Computed values

1. monoclinic HfO2, N_i–F_O complex: r2SCAN (remark: F_O–N_i can rearrange into a lower defect) (+4/+3) CTL above the VBM 0.08 eV, (+3/+2) CTL above the VBM 1.06 eV, (+2/0) CTL above the VBM 1.43 eV